* orthorhombic Hf₂Sn in Cmmm, -1% biaxial strain in the (100) plane: r2SCAN+rVV10 volume 21.1 Å³/atom
* AlTe in R3m, at 8 GPa: r2SCAN+rVV10 volume 26.2 Å³/atom
* monoclinic Na₂Ni₂PdSe₄ in C2/m: hybrid DFT (HSE06) volume 21.9 Å³/atom
* tetragonal IrGaO₄ in I4₁md: hybrid DFT (HSE06) volume 10.2 Å³/atom
* monoclinic Li₂AgPSeS₃ in Cm: SevenNet-0 (machine-learned potential) volume 21.5 Å³/atom
* orthorhombic Nb₅Ag in Cmmm, +3% uniaxial strain along [100]: DFT (PBEsol) volume 17.6 Å³/atom
* rhombohedral PbBi₂HfO₆ in R3: PET-OMat-S (machine-learned potential) volume 16.2 Å³/atom
* orthorhombic PbGe₂Si₂ in Imm2: hybrid DFT (HSE06) volume 24.7 Å³/atom
* orthorhombic MoCo₂ in Cmcm: DFT (r2SCAN) volume 11.8 Å³/atom
* trigonal KNaSbH in P3m1: r2SCAN+D3(BJ)-ATM volume 28.4 Å³/atom
* tetragonal Pt₅InGe in P4/mmm: DFT (PBEsol) volume 16.1 Å³/atom
* monoclinic Rb₂NaRhI₂Br₄ in C2/m: optB88-vdW volume 34.6 Å³/atom
* ZrCu5Sb in P4/mmm: hybrid DFT (HSE06) volume 16.6 Å³/atom
* ZrTeS4 in C2/m: rev-vdW-DF2 volume 23.6 Å³/atom
* hexagonal Zr₂N₂Se in P6₃/mmc, +1% biaxial strain in the (0001) plane: hybrid DFT (HSE06) volume 15.3 Å³/atom
* tetragonal ordered Sn₀.₅Ge₀.₅Se₂ in I4̄: PET-OMat-S (machine-learned potential) volume 32.3 Å³/atom
* Sc2N in I41/amd: BEEF-vdW volume 16.1 Å³/atom
* tetragonal MgNi₂In in P4/mmm: DFT (PBEsol) volume 14.2 Å³/atom
* rhombohedral PdAu₂Zn₂ in R3̄m, at 6 GPa: DFT (r2SCAN) volume 14.9 Å³/atom
* Ti6N in P-31m, +1% biaxial strain in the (0001) plane: hybrid DFT (HSE06) volume 15.4 Å³/atom
* rhombohedral ZnHgTi₂O₆ in R3, +2.4% uniaxial strain along [0001]: DFT (PBEsol) volume 11.3 Å³/atom
* trigonal TaCr₂SiC₄ in P3m1, at 4.5 GPa: DFT-LDA (remark: doubtful) volume 10.7 Å³/atom
* HfAuIn in F-43m: DFT (PBEsol) volume 21.7 Å³/atom
* chalcopyrite BeCN₂: hybrid DFT (HSE06) volume 6.0 Å³/atom